Task: estimate the PET-OMat-S (machine-learned potential) result for MgZnIn2As2Se2 (Pm).
Answer: mixing energy relative to ZnInAsSe and MgInAsSe in the R3m structure 2.099 meV per atom